Computed values

| formula | system | functional | remark | energy gain on adsorption of an isolated atom, E(slab) + E(free atom) − E(adatom/slab) [eV] |
|---|---|---|---|---|
| single Ir adatom on monolayer MoS$_{2}$ | before reaction with the surface | r2SCAN+rVV10 | this method missed its lab check | 3.19 |
| single rhodium adatom on the silicon (100)-(2×1) surface with one hydrogen atom bonded to every dimer atom | surface reaction allowed | PBEsol | the same calculation in r2SCAN+rVV10 missed its lab check; an atom lies within the surface; it reacts with the surface, and a lower structure may well be missing | 6.00 |